Relaxed structures from a DFT study of interstitial C near the interface of amorphous Al2O3 on amorphous InGaZn4O7

They can include metastable forms and reference structures, such as a clean host or a free molecule. Learned potentials proposed many of the starting structures, and made any amorphous part.

A periodic cell (Al52CGa11In11O155Zn44, charge +4), relaxed in r2SCAN:
274
Lattice="11 0 0 0 11 0 0 0 25.5228" pbc="T T T"
Al 3.627 1.396 0.056
Zn 3.595 4.433 0.08
Zn 0.552 1.371 0.209
O 5.555 3.954 0.177
O 8.549 7.758 0.166
Al 10.675 4.612 0.394
Zn 2.229 7 0.41
Zn 5.086 8.67 0.391
Ga 6.647 0.508 0.524
Zn 10.495 7.923 0.483
O 6.977 9.732 0.59
In 7.541 5.812 0.672
O 3.206 8.872 0.797
Zn 8.624 2.317 1.414
O 6.008 7.208 1.415
O 2.989 5.622 1.456
O 3.954 1.915 1.712
O 10.422 1.573 1.832
O 6.884 1.371 2.125
O 7.77 3.984 2.067
O 0.889 7.611 2.095
In 7.738 8.442 2.121
O 10.846 4.488 2.184
In 5.723 3.2 2.267
Zn 4.475 6.522 2.372
Zn 1.364 5.704 2.598
O 8.706 6.604 2.572
Zn 2.385 8.892 2.638
Zn 10.687 10.885 2.731
O 9.545 9.342 2.947
Ga 3.061 0.961 3.031
O 1.671 10.69 2.995
Zn 0.344 2.769 3.172
O 4.899 4.88 3.31
Zn 10.489 7.661 3.501
In 8.967 4.809 3.624
O 3.807 7.895 3.622
O 6.963 9.56 3.67
Zn 6.327 0.587 3.818
O 4.406 10.957 3.78
O 2.158 2.4 3.855
O 5.452 2.486 4.377
Zn 5.261 8.95 4.421
O 1.966 5.443 4.454
In 3.464 3.843 4.619
Ga 8.678 9.989 4.602
O 10.212 3.35 4.726
O 10.31 0.144 4.759
Zn 5.767 5.766 4.808
O 0.985 8.386 4.819
O 9.982 6.321 5.039
Zn 1.109 10.346 5.007
Zn 2.647 7.258 5.073
O 7.683 0.418 5.328
O 7.586 5.004 5.261
Zn 4.315 0.544 5.637
O 6.393 7.384 5.566
In 0.391 4.822 5.745
Zn 9.43 1.577 5.815
Ga 8.171 6.849 5.88
O 8.952 8.648 5.857
O 2.447 0.209 6.139
In 6.455 3.246 6.122
O 4.673 4.661 6.069
O 4.989 9.727 6.202
In 10.827 7.964 6.545
O 1.841 3.583 6.677
Zn 1.508 1.683 6.798
O 3.32 7.62 6.839
Zn 6.636 10.73 6.826
O 5.43 1.423 7.013
O 8.207 2.444 7.085
Zn 5.368 8.077 7.201
Zn 2.923 9.549 7.282
O 0.582 6.153 7.443
O 10.747 1.455 7.506
O 0.929 9.292 7.627
O 8.716 6.792 7.721
Zn 4.675 5.09 7.943
O 6.228 3.962 8.208
Zn 2.334 6.8 8.239
Zn 9.722 2.823 8.412
O 6.762 9.568 8.363
Zn 0.131 10.805 8.444
Zn 4.201 1.12 8.472
Ga 1.982 3.793 8.527
O 5.63 6.708 8.545
Zn 6.945 2.197 8.618
Zn 7.305 5.558 8.684
O 2.623 2.113 8.935
Zn 10.283 5.698 8.908
O 3.866 10.238 8.889
O 3.136 5.082 9.131
In 8.297 8.395 9.057
O 8.819 4.428 9.204
O 0.421 3.969 9.458
O 9.555 10.015 9.53
O 5.685 1.297 9.838
O 8.62 1.943 9.992
O 2.412 7.58 9.962
Zn 5.662 10.144 9.954
O 1.172 10.929 10.133
O 10.41 7.004 10.374
Zn 5.577 7.2 10.407
O 7.561 7.025 10.451
Ga 8.558 0.227 10.575
In 2.842 9.528 10.595
Ga 8.414 3.624 10.843
In 2.133 1.636 10.923
Zn 3.506 5.113 11.108
Ga 1.075 7.144 11.095
Zn 10.855 9.879 11.093
O 4.779 8.786 11.21
O 7.177 10.277 11.207
Ga 5.399 2.353 11.271
O 6.663 3.707 11.375
Zn 0.391 4.288 11.411
O 3.76 3.173 11.623
Zn 8.965 6.715 11.744
O 3.304 0.181 11.836
O 9.544 4.71 11.815
O 4.958 6.071 12.008
O 1.05 8.737 12.021
O 9.638 0.031 12.12
O 0.65 2.479 12.14
O 1.72 5.658 12.088
Zn 6.413 5.082 12.756
O 5.555 1.34 12.917
Ga 10.188 1.569 12.934
Zn 4.799 7.886 12.932
Zn 7.76 9.735 12.906
O 8.575 2.475 13.087
O 9.114 8.311 13.177
Al 3.995 0.468 13.39
O 7.945 5.933 13.621
Zn 4.185 3.272 13.728
Zn 9.208 4.468 13.731
Zn 0.018 8.552 13.679
Ga 7.051 1.863 13.891
Al 2.051 6.074 13.912
O 3.092 7.539 13.873
O 6.479 8.408 14.128
O 3.121 1.704 14.21
Zn 1.427 2.649 14.164
O 6.187 3.634 14.256
O 2.821 4.5 14.371
O 0.456 6.781 14.368
Al 8.095 7.517 14.439
O 4.243 9.984 14.393
O 0.016 1.232 14.483
O 10.806 3.938 14.491
O 7.201 10.894 14.572
O 1.245 9.674 14.79
Al 2.841 8.923 14.945
Al 5.83 9.805 15.271
O 4.504 6.119 15.585
Al 0.29 10.942 15.572
C 5.637 6.292 15.733
O 7.565 2.02 15.892
O 6.766 6.419 15.906
O 9.599 10.37 15.948
Al 6.358 3.48 16.04
O 8.989 7.679 15.956
Al 8.105 0.302 16.073
Al 0.389 6.716 16.129
O 4.571 3.224 16.219
Al 10.828 3.822 16.202
Al 2.894 4.279 16.216
O 2.047 6.009 16.199
O 1.51 3.156 16.331
O 5.341 0.229 16.585
O 3.124 8.429 16.624
O 10.347 5.454 16.797
O 6.398 8.994 16.783
O 7.67 4.285 16.898
Al 9.675 8.914 16.991
O 0.822 0.431 17.103
O 0.334 8.256 17.074
Al 4.736 1.749 17.256
O 9.917 2.837 17.294
Al 3.296 6.594 17.497
Al 1.502 1.901 17.615
Al 8.76 5.483 17.622
Al 8.129 2.609 17.693
O 7.74 0.191 17.805
O 3.239 4.777 17.922
Al 1.873 8.791 17.89
O 3.184 1.524 17.994
O 6.19 2.59 18.09
Al 6.413 7.752 18.076
Al 6.084 10.42 18.057
O 4.992 6.694 18.292
O 7.75 6.683 18.422
O 2.315 7.302 18.706
O 9.419 9.471 18.668
O 1.107 2.991 18.944
O 2.26 10.1 18.946
O 8.827 1.989 19.231
Al 10.264 3.14 19.231
O 9.166 4.619 19.155
O 5.897 9.021 19.191
Al 8.983 0.203 19.33
O 5.124 0.398 19.317
Al 3.33 0.431 19.391
Al 2.543 4.25 19.504
Al 5.729 3.186 19.728
O 6.432 4.802 19.991
Al 5.141 6.018 20.008
O 3.938 3.136 20.079
O 1.122 5.317 20.078
Al 9.948 8.57 20.084
Al 8.139 5.638 20.223
O 0.672 8.467 20.192
O 10.674 0.302 20.285
Al 1.943 7.024 20.402
O 9.19 7.084 20.431
Al 1.171 10.184 20.521
O 3.548 5.628 20.587
O 7.747 10.853 20.58
Al 4.952 8.727 20.676
O 2.403 0.508 20.879
Al 6.143 0.469 20.995
O 10.585 3.067 21.016
O 3.234 8.402 21.032
O 5.814 7.224 21.13
O 5.924 2.203 21.163
Al 0.624 4.405 21.488
Al 10.764 1.456 21.748
O 9.507 9.233 21.666
O 5.209 10.115 21.658
Al 4.212 2.716 21.876
O 8.405 5.572 22.042
O 2.25 3.788 22.062
O 1.814 6.647 22.171
Al 9.013 7.345 22.204
Al 8.401 10.516 22.26
O 0.907 10.153 22.418
O 9.233 1.156 22.548
Al 3.296 5.385 22.545
Al 2.339 0.391 22.678
O 3.966 1.216 22.794
O 4.73 4.167 22.803
Al 2.946 8.118 22.809
O 6.813 0.395 22.945
O 1.066 1.688 23.012
O 10.811 4.84 23.007
O 7.603 7.99 22.983
O 4.205 6.887 23.143
Al 5.963 7.259 23.1
O 10.427 7.528 23.277
O 7.562 3.423 23.4
Al 8.975 4.607 23.377
Al 10.596 9.347 23.439
Al 5.034 10.618 23.422
O 3.232 9.894 23.52
Al 7.896 1.707 23.564
Al 0.804 6.388 23.706
Al 1.662 3.327 23.837
O 8.934 9.978 23.924
Al 6.051 4.263 24
O 2.289 5.138 24.114
O 5.732 8.917 24.082
O 6.541 5.927 24.192
O 1.913 7.903 24.257
Al 7.682 8.901 24.573
O 3.068 2.794 24.765
O 5.05 0.45 25.099
O 0.278 9.571 25.142
Al 2.103 9.609 25.061
O 0.426 3.213 25.167
O 9.073 4.747 25.153
O 8.006 1.487 25.278
O 2.177 0.373 25.493
O 0.327 6.178 25.46

A periodic cell (Al52CGa11In11O155Zn44, charge +3, net moment 1 μB), relaxed in r2SCAN:
274
Lattice="11 0 0 0 11 0 0 0 25.5228" pbc="T T T"
Al 3.612 1.39 0.058
Zn 3.561 4.423 0.071
Zn 0.538 1.369 0.218
O 5.521 3.94 0.181
O 8.544 7.772 0.168
Al 10.656 4.607 0.367
Zn 2.22 6.999 0.408
Zn 5.076 8.674 0.373
Ga 6.631 0.513 0.512
Zn 10.493 7.93 0.467
O 6.964 9.737 0.58
In 7.54 5.821 0.67
O 3.198 8.875 0.794
Zn 8.617 2.311 1.42
O 6.001 7.211 1.408
O 2.979 5.619 1.455
O 3.946 1.898 1.716
O 10.415 1.565 1.845
O 6.872 1.372 2.12
O 7.756 3.983 2.07
O 0.879 7.609 2.08
In 7.735 8.453 2.116
O 10.832 4.485 2.162
In 5.703 3.193 2.274
Zn 4.473 6.515 2.368
Zn 1.347 5.7 2.592
O 8.7 6.608 2.571
Zn 2.368 8.894 2.645
Zn 10.714 10.892 2.788
O 9.538 9.356 2.956
O 1.674 10.682 3.038
Ga 3.056 0.95 3.054
Zn 0.342 2.779 3.168
O 4.893 4.875 3.321
Zn 10.48 7.666 3.498
In 8.958 4.812 3.627
O 3.803 7.889 3.617
O 6.957 9.549 3.677
Zn 6.342 0.568 3.808
O 2.159 2.419 3.834
O 4.423 10.95 3.775
O 5.432 2.468 4.41
Zn 5.238 8.964 4.425
O 1.95 5.44 4.453
In 3.449 3.846 4.64
Ga 8.676 9.985 4.614
O 10.21 3.356 4.723
O 10.31 0.138 4.795
Zn 5.759 5.766 4.822
O 0.969 8.362 4.796
O 9.967 6.309 5.048
Zn 2.635 7.258 5.065
Zn 1.089 10.322 5.153
O 7.678 0.414 5.335
O 7.577 4.997 5.268
Zn 4.376 0.61 5.625
O 6.39 7.38 5.582
Zn 9.446 1.578 5.841
In 0.381 4.823 5.761
Ga 8.165 6.846 5.91
O 8.947 8.637 5.857
O 2.516 0.291 6.116
In 6.467 3.244 6.142
O 4.672 4.655 6.083
O 4.989 9.745 6.208
In 10.821 7.96 6.545
O 1.846 3.61 6.697
O 3.322 7.641 6.824
Zn 1.543 1.692 6.865
Zn 6.649 10.723 6.85
O 5.47 1.425 7.064
O 8.22 2.444 7.101
Zn 5.397 8.091 7.221
Zn 2.986 9.591 7.242
O 0.916 9.477 7.38
O 10.765 1.493 7.535
O 0.571 6.175 7.458
O 8.716 6.801 7.751
Zn 4.689 5.082 7.957
O 6.242 3.963 8.223
Zn 2.368 6.774 8.211
Zn 9.72 2.837 8.444
O 6.777 9.529 8.363
Zn 4.227 1.127 8.523
Zn 0.139 10.827 8.474
Ga 1.987 3.806 8.553
O 5.627 6.704 8.555
Zn 6.951 2.2 8.652
Zn 7.312 5.56 8.73
O 2.621 2.114 8.937
Zn 10.268 5.711 8.948
O 3.888 10.236 8.883
O 3.149 5.096 9.148
In 8.313 8.391 9.146
O 8.815 4.416 9.246
O 0.43 4.012 9.475
O 9.594 10.023 9.54
O 5.72 1.272 9.895
O 2.274 7.662 9.868
O 8.614 1.936 10.022
Zn 5.677 10.11 9.973
O 1.198 10.925 10.151
O 10.345 7.035 10.414
Zn 5.584 7.147 10.433
O 7.559 6.983 10.483
Ga 8.56 0.215 10.588
In 2.865 9.517 10.589
Ga 8.405 3.615 10.901
In 2.169 1.635 10.959
Zn 3.531 5.054 11.136
Ga 1.036 7.161 11.081
Zn 10.884 9.914 11.148
O 4.769 8.734 11.202
O 7.244 10.146 11.175
Ga 5.43 2.32 11.348
O 6.649 3.716 11.415
Zn 0.392 4.279 11.445
O 3.764 3.131 11.612
O 3.42 0.177 11.767
O 9.553 4.706 11.84
Zn 8.926 6.704 11.845
O 1.739 5.681 12.043
O 4.963 6.038 12.024
O 9.618 0.022 12.147
O 0.619 2.448 12.117
O 1.058 8.729 12.053
Zn 6.366 5.028 12.865
Zn 7.815 9.73 12.947
O 5.58 1.385 13.028
Ga 10.15 1.578 12.963
Zn 4.889 7.864 12.965
O 8.538 2.487 13.092
Al 4.019 0.447 13.366
O 9.124 8.269 13.359
O 7.939 5.924 13.617
Zn 0.031 8.527 13.722
Zn 4.197 3.18 13.839
Zn 9.166 4.433 13.756
Al 2.128 6.069 13.85
O 3.186 7.51 13.903
O 6.518 8.518 14.037
O 3.03 1.635 14.106
Ga 7.084 1.928 14.111
Zn 1.399 2.634 14.159
O 2.825 4.49 14.318
O 6.185 3.636 14.418
O 10.811 3.928 14.445
O 0.564 6.771 14.386
O 4.258 9.985 14.374
O 10.993 1.189 14.487
Al 7.984 7.462 14.568
O 7.237 10.917 14.614
O 1.295 9.654 14.802
Al 2.895 8.906 14.954
Al 5.851 9.84 15.243
C 5.49 6.305 15.398
Al 0.309 10.904 15.575
O 6.602 6.657 15.734
O 7.87 1.96 15.921
O 9.639 10.229 15.925
O 4.825 5.443 16.036
Al 8.195 0.241 16.107
O 4.378 3.065 16.104
Al 0.55 6.703 16.141
Al 6.028 3.872 16.245
Al 10.902 3.891 16.156
Al 2.949 4.29 16.188
O 2.185 6.008 16.214
O 8.905 7.495 16.163
O 1.542 3.184 16.303
O 5.336 0.226 16.549
O 3.186 8.43 16.63
O 6.351 8.989 16.746
O 7.672 4.418 16.76
O 10.444 5.497 16.766
Al 9.704 8.833 17.026
O 0.777 0.464 17.104
O 0.385 8.236 17.057
Al 4.686 1.712 17.195
O 10.037 2.928 17.268
Al 8.759 5.707 17.439
Al 8.248 2.798 17.487
Al 1.48 1.935 17.597
Al 3.357 6.504 17.562
O 7.735 0.041 17.801
O 6.069 2.78 17.92
Al 1.933 8.765 17.875
O 3.154 1.504 17.982
O 3.243 4.702 17.968
Al 6.349 7.73 18.013
Al 6.07 10.39 18.01
O 4.967 6.69 18.387
O 7.688 6.702 18.464
O 2.322 7.272 18.7
O 9.481 9.464 18.669
O 2.272 10.086 18.932
O 1.11 2.99 18.965
O 9.143 4.675 19.001
O 8.793 2.016 19.053
Al 10.246 3.201 19.159
O 5.854 9.015 19.156
Al 8.961 0.224 19.256
O 5.144 0.44 19.258
Al 3.333 0.431 19.369
Al 2.52 4.211 19.534
Al 5.707 3.193 19.657
O 6.418 4.79 19.98
O 3.93 3.106 20.096
O 1.105 5.331 20.07
Al 8.136 5.662 20.112
Al 5.143 6.009 20.063
Al 9.967 8.577 20.092
O 0.687 8.472 20.202
O 10.661 0.329 20.265
Al 1.936 7.022 20.399
O 9.229 7.078 20.411
Al 1.163 10.198 20.497
O 3.544 5.606 20.619
O 7.771 10.881 20.557
Al 4.951 8.72 20.656
O 2.41 0.498 20.859
Al 6.155 0.47 20.933
O 10.509 3.107 20.968
O 3.244 8.384 21.031
O 5.958 2.206 21.1
O 5.814 7.234 21.16
Al 0.567 4.429 21.468
O 5.211 10.132 21.615
Al 10.739 1.496 21.701
O 9.497 9.238 21.662
Al 4.283 2.69 21.854
O 2.183 3.816 22.046
O 8.376 5.566 21.98
O 1.802 6.655 22.172
Al 9.001 7.325 22.178
Al 8.408 10.543 22.238
O 0.906 10.147 22.401
O 9.229 1.182 22.539
Al 3.267 5.37 22.536
Al 2.329 0.391 22.651
O 3.972 1.211 22.771
O 4.71 4.143 22.808
Al 2.943 8.107 22.804
O 6.809 0.404 22.926
O 1.052 1.692 22.963
O 10.767 4.858 22.994
O 7.609 7.962 22.997
Al 5.955 7.253 23.096
O 4.194 6.868 23.156
Al 8.928 4.626 23.345
O 10.412 7.529 23.264
O 7.531 3.424 23.397
Al 10.585 9.349 23.412
Al 5.032 10.628 23.39
O 3.229 9.896 23.506
Al 7.887 1.714 23.559
Al 0.785 6.39 23.696
Al 1.641 3.316 23.807
O 8.923 9.993 23.907
Al 6.025 4.256 24.011
O 2.267 5.127 24.112
O 5.728 8.924 24.06
O 6.532 5.916 24.194
O 1.909 7.9 24.257
Al 7.681 8.906 24.558
O 3.036 2.778 24.758
Al 2.094 9.607 25.047
O 5.039 0.457 25.081
O 0.397 3.2 25.14
O 9.051 4.754 25.132
O 0.267 9.572 25.119
O 7.994 1.494 25.275
O 0.312 6.176 25.449
O 2.161 0.367 25.494

A periodic cell (Al52CGa11In11O155Zn44, charge +4), relaxed in r2SCAN:
274
Lattice="11 0 0 0 11 0 0 0 25.5228" pbc="T T T"
Al 3.592 1.387 0.053
Zn 3.524 4.389 0.053
Zn 0.523 1.355 0.172
O 5.477 3.884 0.184
O 8.546 7.756 0.195
Al 10.653 4.585 0.372
Zn 2.228 6.984 0.405
Zn 5.082 8.665 0.425
Ga 6.634 0.503 0.528
Zn 10.495 7.907 0.467
O 6.981 9.732 0.605
In 7.552 5.825 0.691
O 3.198 8.861 0.799
Zn 8.602 2.325 1.409
O 2.972 5.596 1.44
O 6.006 7.203 1.45
O 3.864 1.926 1.724
O 10.405 1.566 1.819
O 6.853 1.38 2.127
O 7.74 3.989 2.069
O 0.878 7.593 2.099
In 7.736 8.446 2.134
O 10.828 4.456 2.17
In 5.685 3.188 2.253
Zn 4.453 6.504 2.359
Zn 1.338 5.683 2.568
O 8.702 6.601 2.595
Zn 2.373 8.872 2.614
Zn 10.675 10.877 2.704
O 9.544 9.34 2.958
O 1.655 10.664 2.981
Ga 3.038 0.937 3.052
Zn 0.319 2.748 3.162
O 4.862 4.859 3.295
Zn 10.466 7.641 3.49
In 8.948 4.79 3.625
O 3.799 7.892 3.609
O 6.966 9.597 3.66
Zn 6.316 0.605 3.829
O 4.397 10.949 3.794
O 2.105 2.33 3.967
O 5.426 2.483 4.381
O 1.954 5.428 4.426
Zn 5.257 8.969 4.372
In 3.452 3.827 4.624
Ga 8.676 10.006 4.596
O 10.211 3.344 4.732
O 10.326 0.159 4.751
Zn 5.78 5.724 4.765
O 0.948 8.35 4.827
O 9.95 6.318 5.035
Zn 2.622 7.247 5.035
Zn 1.101 10.288 4.967
O 7.694 0.445 5.322
O 7.58 4.969 5.272
O 6.403 7.367 5.461
Zn 4.317 0.505 5.67
In 0.376 4.847 5.726
Zn 9.402 1.58 5.815
Ga 8.165 6.853 5.857
O 8.931 8.668 5.858
O 2.431 0.168 6.107
In 6.441 3.228 6.136
O 4.671 4.664 6.055
O 5.081 9.72 6.192
Zn 1.392 1.712 6.369
O 1.839 3.567 6.61
In 10.797 7.984 6.563
O 3.28 7.659 6.799
Zn 6.68 10.744 6.855
O 5.43 1.421 7.019
O 8.204 2.438 7.116
Zn 5.301 8.014 7.055
Zn 2.873 9.567 7.312
O 10.8 1.491 7.446
O 0.565 6.162 7.42
O 8.723 6.813 7.7
O 0.898 9.303 7.665
Zn 4.67 5.079 7.93
O 6.216 3.962 8.22
Zn 2.315 6.802 8.201
Zn 9.742 2.816 8.41
O 5.673 6.727 8.409
Zn 0.189 10.886 8.447
Zn 4.231 1.145 8.501
Ga 1.953 3.704 8.457
O 6.92 9.768 8.482
Zn 6.962 2.213 8.658
Zn 7.318 5.557 8.65
Zn 10.268 5.686 8.876
O 3.9 10.256 8.856
O 3.063 5.077 9.012
In 8.373 8.433 9.046
O 2.744 2.185 9.062
O 8.807 4.428 9.205
O 0.398 3.935 9.396
O 9.616 10.068 9.565
O 5.73 1.306 9.904
O 2.416 7.63 9.913
O 8.659 1.948 10.019
Zn 5.721 10.194 10.015
Zn 5.615 7.287 10.237
O 1.221 10.987 10.164
O 10.382 7.034 10.309
O 7.58 7.067 10.419
Ga 8.535 0.224 10.581
In 2.86 9.588 10.552
Ga 8.443 3.633 10.864
Zn 3.493 4.997 10.929
In 2.208 1.67 10.995
Ga 1.055 7.176 11.006
Zn 10.881 9.966 11.12
O 4.775 8.794 11.157
Zn 0.402 4.262 11.348
O 7.223 10.248 11.32
Ga 5.486 2.351 11.361
O 6.702 3.741 11.397
O 4.951 6.014 11.604
O 3.829 3.176 11.69
Zn 8.962 6.721 11.714
O 3.44 0.225 11.831
O 9.585 4.761 11.787
O 1.692 5.671 12.004
O 1.007 8.731 11.985
O 9.626 0.062 12.181
O 0.673 2.49 12.155
Zn 4.369 7.63 12.606
Zn 6.378 5.209 12.669
Ga 10.198 1.618 12.976
Zn 7.988 9.918 13.025
O 5.715 1.41 13.051
O 8.603 2.562 13.072
O 9.138 8.315 13.331
Al 4.126 0.532 13.394
Zn 4.183 3.393 13.746
Zn 9.285 4.463 13.711
O 8.009 5.889 13.679
Zn 0.094 8.509 13.698
Al 1.995 6.058 13.798
O 2.869 7.622 13.769
Ga 7.108 2.172 14.081
O 3.221 1.754 14.231
Zn 1.475 2.631 14.214
O 5.013 6.307 14.159
O 6.176 3.818 14.272
O 4.285 10 14.315
O 2.751 4.548 14.396
O 0.008 1.27 14.525
O 10.879 3.961 14.475
O 0.496 6.742 14.499
Al 8.319 7.38 14.585
O 6.523 7.867 14.569
O 1.217 9.754 14.687
O 7.15 10.488 14.716
C 5.836 6.822 14.924
Al 2.814 9.031 14.854
Al 5.611 9.96 15.502
Al 0.279 10.946 15.582
O 7.785 1.829 15.818
O 9.642 10.226 15.949
Al 6.149 4.41 15.971
Al 8.1 0.106 16.088
O 6.074 6.254 16.075
Al 10.867 3.841 16.189
O 8.922 7.465 16.237
O 1.541 3.175 16.349
O 4.596 3.521 16.266
Al 2.897 4.321 16.273
O 2.351 6.094 16.346
Al 0.647 6.691 16.256
O 3.17 8.801 16.52
O 5.324 0.34 16.642
O 7.738 4.355 16.735
O 6.143 8.962 16.845
O 10.522 5.47 16.85
O 0.873 0.453 17.082
O 0.434 8.267 17.064
Al 9.75 8.833 17.064
Al 4.823 1.946 17.207
O 9.934 2.884 17.249
Al 8.103 2.67 17.488
Al 8.812 5.617 17.531
Al 1.555 1.914 17.639
Al 2.01 8.904 17.814
O 7.705 10.972 17.81
Al 3.311 6.321 17.873
O 3.275 1.599 17.98
Al 6.288 7.619 18.011
O 6.24 2.611 18.121
O 3.117 4.59 18.106
Al 6.032 10.353 18.135
O 4.954 6.54 18.481
O 7.671 6.625 18.474
O 2.355 7.419 18.725
O 9.499 9.453 18.696
O 1.08 2.903 19.021
O 2.269 10.17 18.966
O 8.782 1.951 19.064
O 9.165 4.646 19.063
Al 10.204 3.123 19.157
O 5.871 8.905 19.221
Al 8.945 0.183 19.286
O 5.145 0.339 19.407
Al 3.362 0.505 19.407
Al 2.507 4.113 19.745
Al 5.813 3.111 19.773
O 6.467 4.729 20.084
O 1.09 5.374 20.061
Al 9.968 8.578 20.133
O 3.999 3.018 20.185
Al 8.147 5.643 20.159
Al 5.183 5.924 20.178
O 10.654 0.319 20.298
O 0.682 8.501 20.255
Al 1.886 7.084 20.418
O 9.225 7.075 20.436
Al 1.174 10.228 20.517
O 7.772 10.827 20.597
O 3.557 5.546 20.654
Al 4.958 8.663 20.709
O 2.422 0.525 20.902
Al 6.158 0.385 21.023
O 10.457 3.113 20.98
O 3.245 8.359 21.061
O 6.03 2.134 21.221
O 5.818 7.176 21.238
Al 0.476 4.479 21.443
Al 10.722 1.506 21.712
O 9.502 9.22 21.707
O 5.243 10.035 21.712
Al 4.379 2.612 21.929
O 2.109 3.84 21.954
O 8.376 5.569 22.017
O 1.788 6.655 22.18
Al 8.992 7.326 22.211
Al 8.419 10.522 22.284
O 0.917 10.143 22.439
Al 3.243 5.352 22.534
O 9.22 1.171 22.562
Al 2.329 0.377 22.687
O 3.997 1.155 22.83
O 4.693 4.113 22.838
Al 2.939 8.085 22.83
O 6.818 0.351 22.989
O 1.043 1.691 22.967
O 10.742 4.856 23.011
O 7.602 7.954 23.039
O 4.178 6.835 23.196
Al 5.946 7.234 23.152
O 10.405 7.517 23.3
O 7.517 3.416 23.42
Al 8.913 4.615 23.373
Al 10.595 9.336 23.438
O 3.23 9.858 23.538
Al 5.028 10.566 23.455
Al 7.874 1.703 23.57
Al 0.774 6.373 23.707
Al 1.605 3.307 23.768
O 8.941 9.978 23.949
Al 6.012 4.239 24.041
O 2.237 5.089 24.083
O 5.723 8.883 24.126
O 6.524 5.894 24.243
O 1.892 7.878 24.274
Al 7.688 8.898 24.59
O 3.006 2.756 24.723
O 5.023 0.425 25.138
O 0.381 3.188 25.126
Al 2.091 9.59 25.056
O 9.044 4.737 25.157
O 0.269 9.556 25.154
O 7.988 1.489 25.287
O 2.15 0.355 25.473
O 0.317 6.151 25.469
